DFT results

PET-OMat-S (machine-learned potential) run on RbZnAs in P6₃/mmc, no. 194 finished: E_form = -0.44 eV atom⁻¹
hybrid DFT (HSE06) run on Co₂NbV in P4/mmm, no. 123 finished: atomic volume = 12.5 Å³ per atom
vdW-DF-cx run on scandium oxysulphide in P3̄m1, no. 164 finished: average electron effective mass = 0.80 m_0
PET-MAD-S 1.6 (machine-learned potential) run on TaRe₃ in P2/m, no. 10 finished: B_0 = 231 GPa
DFT (r2SCAN) run on CoAl in P213 finished: density = 6.066 g/cm^3, nearest-neighbor distance averaged over all atoms = 2.356 angstrom, unit-cell parameter a = 4.548 angstrom, average distance from Co to its 7 nearest neighbors = 2.438 angstrom; vs experiment: CoAl (Pm-3m): density 6.1 g/cm³
DFT (r2SCAN) run on SrAgO₂ in P4/mmm, no. 123, +0.8% uniaxial strain along [001] finished: atomic volume = 14.9 Å³ per atom
DFT (PBEsol) run on PdZn₃N in Pm3̄m, no. 221 finished: isotropically averaged Drude plasma energy = 5.188 eV, ρ_0λ averaged over transport directions = 10.85 10⁻¹⁶ Ω m², ν_H = 0.390, longitudinal sound velocity v_l (polycrystalline) = 4.658 km s⁻¹, transverse sound velocity v_t of the polycrystalline aggregate = 1.981 km s⁻¹, Debye characteristic temperature from elastic data = 283.2 K
DFT (PBEsol) run on Mn5S2Te3 in R3m, on the lattice of Zn5S2Te3 finished: calculated E_gap = 0.00 eV
r²SCAN+D3(BJ) run on MoWSe₄ in P6̄m2, no. 187 (remark: without LO-TO splitting) finished: top zone-centre optical mode = 356 1/cm
SevenNet-l3i5 (machine-learned potential) run on CsRb3Cu2O4 in Amm2 finished: B_0 = 22 GPa
PBEsol on HSE06 bands with spin–orbit coupling run on r-boron monosulfide finished: directionally averaged electron mobility at room temperature = 151.1 cm²/Vs, electron mobility in the ab plane at room temperature = 187.0 cm²/Vs, 300 K electron mobility along the crystallographic c-axis = 79.39 cm²/Vs, p-type carrier mobility at room temperature (orientational average) = 169.3 cm²/Vs, in-plane (ab) hole mobility at room temperature = 93.15 cm²/Vs
HSE06+BSE run on SiCl4 in I-43m finished: exciton binding energy (lowest direct state) = 3.083 eV, optical gap (lowest bright exciton) = 5.439 eV, refractive index at 589 nm including excitonic effects = 1.619
DFT (PBEsol) run on TaRh2Ru in P4/mmm, on the lattice of TaRh2Ni finished: intrinsic resistivity at 300 K = 8.5 uOhm cm
DFT (r2SCAN) run on TiNbO4 in I-4m2 finished: electronic density of states near the Fermi level (within about 0.2 eV) = 0.414 states/eV per atom, spin polarisation of the electronic states near the Fermi level = 75.54 %, maximum spin magnetic moment on a single atom = 0.436 μ_B
hybrid DFT (HSE06) run on Ba₂LaO₃F in P4/nmm, no. 129 finished: density = 5.497 g/cm^3, nearest-neighbor distance averaged over all atoms = 2.403 angstrom, unit-cell parameter a = 4.576 angstrom, c-axis lattice parameter = 13.87 angstrom, avg. NN distance at the La site (5 neighbors) = 2.329 angstrom
DFT (PBEsol) run on LiSrCuF6 in P312, +0.75% uniaxial strain along [1-100] finished: lowest zone-centre optic mode frequency (negative when imaginary) = 84.12 1/cm